Computed values

We ran r²SCAN + T-matrix on S on O's site in rutile SnO2 (P42/mnm) (neutral) (remark: not checked against measurements) and found that its lowest-lying phonon scattering resonance frequency, phase-shift derived, sharp or broad is 2.9 THz. We ran HSE06 (partly with r²SCAN force constants) + T-matrix on Li on C's site in 4H-SiC (P63mc) (4H polytype, quasi-cubic (k) C site, charge +3, Li relaxed off the site, like an interstitial beside a vacancy) (remark: not checked against measurements; the defect's scattering is probably a little low; a charged defect's resonance can depend on the cell's size; from a small supercell, whose images affect the defect strongly) and found that its lowest-lying phonon scattering resonance frequency, phase-shift derived, sharp or broad is 3.3 THz.